CCCCC on the Si-terminated PtSi(011) surface (axes b < a < c); rev-vdW-DF2; sum of net atomic Bader charges over the adsorbate -2.25 e; adsorption-induced work function change at a coverage of one adsorbate per 1.58 nm² 0.20 eV; maximum harmonic vibrational wavenumber of the adsorbate 1868 cm⁻¹
a-InGaZnO4 (cooling rate 270 K/ps), O atom (bonded to 3 In and 1 Zn; 3.07 Å from the defect) at an O vacancy holding two H (charge +2; as one H on metal and a hydroxyl; the missing O was bonded to 2 In and 2 Zn; nearest metals Zn at 1.7 Å, Zn at 1.9 Å, In at 2.9 Å, In at 3.4 Å and Ga at 3.5 Å); HSE06 on r²SCAN geometries (remark: such values missed their lab check; a learned potential made the glass; includes a lasting rearrangement of the glass); C_Q(¹⁷O) -2.97 MHz
Nb (Im-3m, No. 229), in shear on (110) along [1-11], other stresses relaxed; r2SCAN; initial shear modulus 23.8 GPa
wurtzite GaN (P63mc), In on Ga's site next to a vacancy of N, charge +1, atom: In with 3 N at 2.15 to 2.16 Å, part of the defect; r2SCAN (remark: the vacancy's electrons may be shared out unevenly); In Bader charge q (ground state) 1.00 e
polar orthorhombic (Pca21) ZrO2, clamped to the polar phase's (001) plane at +3% biaxial strain, in its own lowest orientation; r²SCAN+rVV10 (remark: not checked against measurements); minimum pseudocubic lattice parameter 4.970 Å; intermediate-length cell edge in the pseudocubic setting 5.213 Å; longest pseudocubic lattice constant 5.429 Å
a-SiO2 surface, OH coverage 4.1 nm⁻², reaction OH* + CF3COOH → O2CCF3* + H2O (surface group's replacement), 1.45 nm² cell; r²SCAN+rVV10 (remark: one patch of a glass that a learned potential made); ZPE contribution to the surface reaction barrier E_a, referenced to the adsorbed reactant -0.02 eV; ZPE contribution to the saddle-point energy relative to the separated reactants 0.01 eV; zero-point vibrational contribution to ΔE_ads in the pre-reaction state 0.04 eV; zero-point correction to ΔE_rxn, from the separated reactants to the separated products -0.07 eV
clean GaAs(001) with the c(4×4)β reconstruction, reaction H2(g) → H* + H* (dissociative adsorption) at the two atoms of one dimer (bare As and bare As), the dimer is the middle one of its block, 1.28 nm² cell; r²SCAN+rVV10 (remark: this method missed its lab check on barriers; other bonds change too); reverse activation energy 0.93 eV
HfZrO4 (Pc), Sb on Hf's site, an ordered alloy, in its lowest form at each charge; HSE06 (remark: not checked against measurements); relaxation volume in charge state -1 with the Fermi level at the valence band maximum 9.5 Å^3; relaxation volume for q = -1, E_F at the CBM 7.8 Å^3; dΔE_f/dε for (001) in-plane biaxial strain (positive in tension), q = -1, ε_F = 0 at the VBM -199 meV/%; ∂E_form/∂ε for [100] uniaxial loading with free lateral relaxation, tensile strain positive, charge -1, Fermi energy at the VBM -46 meV/%
MnP-type NiSi (110) twin boundary with Ag in place of Ni, 1.47 solute atoms per nm²; PBEsol + Landauer transport (remark: the same calculation in r2SCAN missed its lab check on pure metals' clean boundaries; may not be converged); excess specific resistance relative to the clean boundary 0.030 fΩ m²; specific resistance 1.18 fΩ m²; average reflection probability R 42.1 %; Landauer conductance per unit cross-sectional area 0.3571 ×10¹⁵ S/m²
gas-phase dissociation SiH2Et⁺ → SiHEt + H⁺; ωB97M-V//ωB97X-D3(BJ) (remark: not checked against measurements); dissociation energy (T = 0 K) 9.28 eV
diamond cubic Si (Fd-3m, No. 227), vanadium interstitial defect, net spin 3 μB at charge +2 and 4 μB at charge +1; DD-r²SCAN (remark: this level is far from its measurements; such values missed their lab check); 0 K emission peak width (FWHM) for capture of a CBM electron by the +2 charge state 0.06 eV; emission linewidth at 0 K for hole capture by the +1 charge state 0.06 eV
ZB InP, H_P center; DD-RSH-CAM; (2+/0) CTL above the VBM 0.69 eV; (2+/0) CTL below the CBM 0.76 eV
anatase TiO2(001) with a terminal hydroxyl coverage of 4.7 OH/nm², reaction O-H* + (O)2Ti(OiPr)2* → (O)3Ti(OiPr)* + iPrOH (later ligand exchange; following O-H* + Ti(OiPr)4 → O-Ti(OiPr)3* + iPrOH and then O-H* + O-Ti(OiPr)3* → (O)2Ti(OiPr)2* + iPrOH; the grafted Ti is bonded to two O of the surface), 1.28 nm² cell; r²SCAN+rVV10 (remark: may be largely strain); d_Ti-O (new bond, final state) 1.94 Å
reaction Ti(N(CH3)2)3(Cp)* → Ti(N(CH3)2)3* + (Cp)* on Si-terminated C54-TiSi2(111); r²SCAN+rVV10//rev-vdW-DF2 (remark: this method puts whole depositions too far uphill; the surface itself rearranges); ΔE_r (each adsorbed species calculated separately) -0.19 eV
wurtzite Al0.67Sc0.33N(0001) capacitor with short-circuited Rh(110) electrodes, 8 cation planes thick, ordered alloy with zigzag chains of the rarer cation, fcc Rh strained to fit the film, abrupt single-domain model, at the interface that the polarization points toward; r²SCAN+rVV10 (remark: not checked against measurements; the electrode is strained by up to 5.0%); film–electrode spacing, measured from the outermost cations to the first electrode plane 1.90 Å; interface-plane rumpling on the electrode side 0.16 Å; Bader charge summed over the near half of the electrode, per interface area -4.55 e/nm²; mean Bader charge on the outermost nitrogen atoms of the film -2.14 e; max. height of film N above the film's terminating cation layer -0.39 Å
amorphous Hf2Si2O5N2, reaction Hf-N + H2O → Hf-OH + H-N of one molecule with one Hf-N bond, lowest found in a search over such bonds; PBE0-D3(BJ) on r²SCAN+rVV10 geometries (remark: the same calculation in r2SCAN+rVV10 missed its lab check on reaction energies; a learned potential made the glass; the search is unsure in glasses with a metal; the attacked bond doesn't fully break); ΔE_r with respect to the isolated gas molecule and the empty glass host (exothermic if < 0) -1.62 eV
gas-phase silylation Nb((CH3)3CN)(N(CH3)2)3 + Si2H6 → Nb((CH3)3CN)(N(CH3)2)2(SiH3) + SiH3N(CH3)2; PBE0-D3(BJ)//ωB97X-D3(BJ) (remark: not checked against measurements); 298 K reaction enthalpy 24.6 kJ mol⁻¹
Al3Sc (Pm-3m, No. 221), anti-site disordering, long-range order parameter 0.74, where 1 is ordered and 0 random; PBEsol; shortest Sc–Sc distance 2.86 Å; minimum Sc–Al nearest-neighbor distance 2.79 Å; shortest Al–Al distance 2.71 Å
the aqueous cleavage of the Si-O bond of Si(OSiH3)2(OH)-OH (a cluster model of SiO2) by F⁻, 3 further explicit waters, etchant at 1 mol/L, associative path; ωB97M-V/C-PCM//B3LYP-D4 (remark: this method missed its lab check; the change with temperature is unreliable); log10 of the per-bond transition state theory rate in s⁻¹ at 80 °C in 1 M etchant -0.4
adsorbed Al(CH3)F2 on Al-terminated RuAl(100); detailed balance with unit sticking on r²SCAN+rVV10//rev-vdW-DF2 (remark: the same calculation in rev-vdW-DF2 missed its lab check on binding energies); log10 of the thermal desorption rate constant k_des in s⁻¹ at 200 °C -10.4; log10 of the thermal desorption rate constant k_des in s⁻¹ at 300 °C -5.5; log10 of the thermal desorption rate constant k_des in s⁻¹ at 400 °C -2.1
a single Co adatom at a B step (with a triangular microfacet) of Cu(111); transition-state theory on RPBE with r²SCAN+rVV10's prefactor (remark: the same calculation in r2SCAN+rVV10 missed its lab check on barriers; the prefactor is assumed, and may be tenfold off); exchange rate per path for step descent at 25 °C 2.3e+10 s⁻¹; exchange rate per path for step descent at 100 °C 5.7e+10 s⁻¹
LuOs3B2 (P6/mmm), r2SCAN structure; HSE06; ballistic-limit conductance per cross-sectional area, current crossing the (0001) plane 0.741 ×10¹⁵ S/m²; ballistic-limit conductance per cross-sectional area, current crossing the (10-10) plane 0.562 ×10¹⁵ S/m²; ballistic-limit conductance per cross-sectional area, current crossing the (11-20) plane 0.573 ×10¹⁵ S/m²; ballistic-limit conductance per cross-sectional area, current crossing the (10-11) plane 0.690 ×10¹⁵ S/m²
IrO2 (P4_2/mnm, No. 136), Cu_Ir center, rich limits set by the pure elements or spontaneous vacancies, ignoring other compounds; optB86b-vdW on r²SCAN geometries (remark: not checked against measurements; a structure wasn't relaxed in its final electronic state); solution energy of Cu under Ir-rich conditions, relative to bulk Cu 0.88 eV; solution energy of Cu under O-rich conditions, relative to bulk Cu -1.96 eV
a-InGaZnO (In:Ga:Zn = 4:1:1), O atom (bonded to 3 In and 1 Zn at 2.04 to 2.29 Å), defect-free, quenched sample 2; r²SCAN with semicore states (remark: such values missed their lab check; a learned potential made the glass); C_Q(¹⁷O) 1.51 MHz
gaseous Ni(CO)2(py)⁻, doublet, anion of: dicarbonyl(pyridine)nickel; ωB97X-D3(BJ); Ni–C interatomic distance (central atom to ligand) 1.753 Å; d(Ni–N) 1.937 Å; C-Ni-C bond angle 117 °; θ_min(C–Ni–N) 121 °; widest C–Ni–N angle 122 °
P-doped (20-21)[1-210] symmetric tilt grain boundary in hcp Ru, 1.39 solute atoms per nm²; r2SCAN (remark: this method missed its lab check); segregation energy at the most stable site, relative to the most stable site in bulk Ru (negative = bound) -1.37 eV
charge-compensated La-doped tetragonal Hf0.5Zr0.5O2 (P42/nmc) with La on 12.5% of cation sites and vacancies on 3.12% of O sites, clamped to the polar phase's (001) plane at -2% biaxial strain, in its own lowest orientation, one quasi-random Hf14Zr14La4O62 cell; PBEsol (remark: not checked against measurements; the tetragonal cell is distorted, and is tetragonal only on average); minimum pseudocubic lattice parameter 5.004 Å; intermediate-length cell edge in the pseudocubic setting 5.173 Å; longest pseudocubic lattice constant 5.212 Å
antiparallel bilayer ZrSe2 sliding from AbC AcB to AbC BaC stacking, at -2% biaxial strain, sites lettered from the bottom, anions in capitals; HSE06-D3(BJ) on r²SCAN+rVV10 geometries (remark: not checked against measurements); change in the electrostatic potential step (top vacuum minus bottom vacuum) -137.8 mV; switchable P_2D (half the absolute change in vertical dipole per area) 0.610 pC/m
Si0.5Ge0.5(100)-(2×1), with one F on each dimer atom, etch step (*Si)2(*SiF)GeF + HF(g) → (*Si)2GeF2 + *SiHF (HF breaking the Ge-Si dimer bond), at a site where one Ge atom starts bonded to F at 1.74, Si at 2.40, Si at 2.41, Si at 2.46 Å, 1.22 nm² cell; ωB97M-V//r²SCAN+rVV10 (remark: r2SCAN+rVV10 missed its lab check on barriers; one random arrangement of the alloy); activation barrier relative to the adsorbed state 1.72 eV; relative energy of the transition state, with the separated reactants as zero 1.29 eV; reverse activation energy 2.18 eV
an adlayer of CO on Si-terminated Mo3Si(110), 1.35 nm² cell; optB88-vdW//rev-vdW-DF2 (remark: not checked against measurements; lies above a mixture of thinner and denser layers in rev-vdW-DF2); mean adsorption energy (per adsorbate, negative for favorable adsorption) at a surface density of 6.7 nm⁻² -1.50 eV; mean adsorption energy (per adsorbate, negative for favorable adsorption) at a surface density of 7.4 nm⁻² -1.38 eV; mean adsorption energy (per adsorbate, negative for favorable adsorption) at a surface density of 8.9 nm⁻² -1.23 eV
wurtzite GaN with Zn on 4.17% of the cation sites and Ti on 4.17% of the cation sites, stress-free, one quasi-random Ga44Zn2Ti2N48 cell; r²SCAN+rVV10 (remark: not checked against measurements); open-circuit LA velocity along c, v_L^D 8.04 km/s
body-centered cubic W, Li_W center; PBEsol (remark: this method missed its lab check); formation energy relative to the unstrained crystal at -1.5% hydrostatic volume strain -98 meV; formation energy relative to the unstrained crystal at +1.5% hydrostatic volume strain 82 meV; E_f(ε) − E_f(0) for biaxial strain ε = -2% in the (110) plane -195 meV; E_f(ε) − E_f(0) for biaxial strain ε = +2% in the (110) plane 86 meV; change in defect formation energy at -1% strain under uniaxial stress along [100] -34 meV; change in defect formation energy at +1% strain under uniaxial stress along [100] 20 meV